First-principles data

Compound, Symmetry, Functional, Magnetic moment [μB/atom]
Y6InSi2, "Immm, No. 71", DFT (r2SCAN), 0.04
Fe2RhPt4Cu, "P4mm, No. 99", DFT (r2SCAN), 1.11